First-principles data

Si₂GeSn (P1), substitutional As impurity at the Sn site (next to 4 Si), 1 in 8 by DFT (PBEsol) => lattice constant a 4.071 Å, b 6.607 Å, c-axis lattice parameter 7.589 Å, average bond length at the dopant site (4 nearest neighbors) 2.404 Å, volume change per atom -1.544 %
RbCuF₃ (Cmmm) by HSE06 hybrid DFT => DOS near EF (about ±0.4 eV) 0.152 states/eV per atom